Compound	Symmetry	System	Functional	Mean density of states in a window of roughly ±0.2 eV centred on EF [states/eV per atom]	Mean carrier speed at the Fermi energy [10⁵ m/s]
AlMoO2	R-3m, #166	at 8 gigapascals	GGA-PBEsol	0.239	6.914